interstitial O near the interface of SiO2 on Si0.75Ge0.25(001) strained to Si, 0.9 Å into the Si0.75Ge0.25 from interface 2, bonded to 2 Si at charge 0 | TASK (remark: one site in one model; shallow levels aren't counted; the defect moves or rebonds away from this site) | q (E$_{VBM}$ ≤ E$_{F}$ ≤ E$_{CBM}$, Si$_{0.75}$Ge$_{0.25}$) 0.00 e